Ti substituted at Sc sites of the Al₃Sc(111)/graphene bilayer coincidence interface, ground-state site, one solute per 0.87 nm², 3:16 surface-cell ratio, relative rotation 30°, graphene under 1.8% and 1.8% strain | r2SCAN+rVV10 (remark: an idealized interface, with no sites tried inside the graphene) | shortest Ti–Al interatomic distance involving the solute: 2.69 Å | QTAIM charge of the Ti solute: 0.94 e | Voronoi volume of the Ti solute: 19.5 Å^3